Calculated properties

| Crystal | Symmetry | System | Theory | Remark | Result |
|---|---|---|---|---|---|
| Rb2O6IBr | R3m | neutral O interstitial, 30-atom cell | r2SCAN meta-GGA | - | calculated max. energy gap near EF 1.762 eV; calculated HOMO-LUMO gap 1.762 eV |
| BeCd4Zn3Te8 | Pm | - | r2SCAN+rVV10 | - | calculated max. energy gap near EF 1.649 eV; calculated HOMO-LUMO gap 1.649 eV |
| ordered Ge1.5Si1.5N4 | #9 | C_N defect (site 1 of 8), 1 out of 16 | HSE06@PBE | doubtful | calculated max. energy gap near EF 2.286 eV |
| Na4SeSO8 | #22 | F_O defect (4-fold site), 1 out of 16 | HSE06@PBE | - | calculated max. energy gap near EF 3.322 eV; calculated HOMO-LUMO gap 2.066 eV; total spin magnetic moment of the cell 1 μ_B; largest on-site spin moment 0.157 μ_B |